Simulation summary

Sc₄RhCu₂In (R3̄m, no. 166)
functional: DFT-r2SCAN
formation energy: -0.54 eV/atom

Ba₄Ni (Fdd2, no. 43)
functional: DFT-PBEsol
volume: 47.9 Å³/atom

MgZn₃Se₃Te (Amm2, no. 38)
functional: DFT-PBEsol
remark: doubtful
static dielectric constant: 9.9

PbZnSeTe (P3m1, no. 156)
functional: DFT-PBEsol
electron effective mass: 0.36 m_e

Ni₃CoInBi (P6̄m2, no. 187)
functional: DFT-PBEsol
lowest optical phonon at the zone centre (negative if imaginary): 42.45 cm⁻¹

Cu₅AuAg₂In₆Sn₂ (Fmm2, no. 42), ε_biax = +2.4% in the (010) plane, all other strains zero
functional: DFT-r2SCAN
mean in-plane stress, positive in tension: 3.546 GPa

Cd₂Be₃O₅ (I4̄m2, no. 119)
functional: DFT-PBEsol
remark: doubtful
hole mass (harmonic mean over directions): 0.698 m_e

HfTiF₆ (Fm3̄m, no. 225)
functional: DFT-r2SCAN
lattice constant a: 8.165 Å
density: 4.153 g/cm³
mean distance to the nearest neighbour: 2.008 Å

MnPd₃Zn₄ (P4/mmm, no. 123), (001) in-plane biaxial strain of -1%
functional: DFT-PBEsol
volume: 13.5 Å³/atom

W₅MoN₆ (P3m1, no. 156), (0001) in-plane biaxial strain of +1%
functional: MACE-MPA-0 (machine-learned potential)
volume: 11.9 Å³/atom

CFN (I4mm, no. 107)
functional: rVV10
lowest optical phonon at the zone centre (negative if imaginary): 135.7 cm⁻¹

thortveitite-type In2Ge2O7 (C2/m), -1.2% biaxial strain in the (100) plane
functional: DFT-HSE06
theoretical band gap: 3.97 eV
lab value: unstrained In2Ge2O7 (C2/m): band gap 4.43 eV

V₄NO (I4₁md, no. 109)
functional: DFT-PBEsol
lowest optical phonon at the zone centre (negative if imaginary): -95.07 cm⁻¹

Si₆C₅Sn (P3m1, no. 156), P = 1.5 GPa
functional: HSEsol
theoretical band gap: 0.00 eV

AcRuCoO6 (P-31m)
functional: DFT-PBEsol
largest spin moment on one atom: 0.753 μB

Ba₅Sb₂OS (P4/mmm, no. 123)
functional: MACE-MPA-0 (machine-learned potential)
lowest optical phonon at the zone centre (negative if imaginary): -98.04 cm⁻¹

CuCrTe₂ (Cm, no. 8)
functional: DFT-r2SCAN
remark: not the ground state
formation energy: -0.29 eV/atom

Bi2WO6 (C2/m), -3% uniaxial strain along [010]
functional: B1WC
theoretical smallest direct gap: 3.359 eV

Cu₃AsS₃Se (Aem2, no. 39)
functional: PET-OMat-S (machine-learned potential)
formation energy: -0.20 eV/atom

FePd₂Cu (I4/mmm, no. 139), up-down-up-down spin configuration
functional: DFT-PBEsol
magnetic moment: 0.00 μB/atom

Cd₂Ga₂Sn₃ (C2/c, no. 15), ordered, space group P1̄, 75% unlike pairs
functional: PET-OMAD-S (machine-learned potential)
remark: doubtful
energy relative to the P-1 order with 50% unlike pairs: -3.725 meV/atom

Sb₂Te₃ (antimony(III) telluride) (R3̄c, no. 167), +1% uniaxial strain parallel to [11̄00]
functional: DFT-r2SCAN
remark: doubtful: the cells may differ in a second way, such as a distortion that only some of them made, so their differences needn't come from the stated change
shortest distance from Sb to its first shell of neighbours: 2.917 Å

KNaSr2Cl6 (R3)
functional: PET-OMAD-S (machine-learned potential)
remark: without LO-TO splitting
highest zone-center phonon: 224 cm-1

HfZr3Ni2Ge2Si2 (Cm), -4.5% biaxial strain in the (010) plane, other dimensions held
functional: BEEF-vdW
density of states within about 0.2 eV of the Fermi level: 0.507 states/eV per atom